First-principles data

## alpha-quartz SiO2 (P3221), N on O's site next to interstitial H, net spin 1 μB at charge -1 and 0 μB at charge -2, in a metastable form at charge -2
DFT-r2SCAN results
remark: one charge is never the lowest (negative U); the pair isn't bound at some charges; such values missed their lab check
Franck–Condon energy E<sub>FC</sub> in final charge state -1, from the ground-state geometry of initial charge state -2: 2.18 eV

## monoclinic hafnium oxide, Al at the Hf position paired with Al at the Hf position (AlHf–AlHf), spin-polarized, total moment 0 μB at charge state 0 and 1 μB at charge state -1, not the lowest-energy structure but a metastable one at charge state -1
DFT-r2SCAN results
remark: one charge is never the lowest (negative U); from an extrapolated curve; such values missed their lab check
Franck–Condon energy E<sub>FC</sub> in final charge state 0, from the ground-state geometry of initial charge state -1: 2.05 eV
S<sub>HR</sub> in charge state 0, from the geometry of charge state -1: 35
Franck–Condon energy E<sub>FC</sub> in final charge state -1, from the ground-state geometry of initial charge state 0: 3.88 eV
S<sub>HR</sub> in charge state -1, from the geometry of charge state 0: 130

## α-alumina (#167), Ge at the Al position (GeAl), total spin moment of 1 μB in the 0 charge state and 0 μB in the -1 charge state
DFT-HSE06 results
remark: one charge is never the lowest (negative U); such values missed their lab check
Franck–Condon energy E<sub>FC</sub> in final charge state 0, from the ground-state geometry of initial charge state -1: 1.66 eV
S<sub>HR</sub> in charge state 0, from the geometry of charge state -1: 29
effective phonon frequency ħΩ for charge state 0 in the 0/-1 configuration coordinate diagram: 51 meV
Franck–Condon energy E<sub>FC</sub> in final charge state -1, from the ground-state geometry of initial charge state 0: 1.78 eV
S<sub>HR</sub> in charge state -1, from the geometry of charge state 0: 31
effective phonon frequency ħΩ for charge state -1 in the 0/-1 configuration coordinate diagram: 50 meV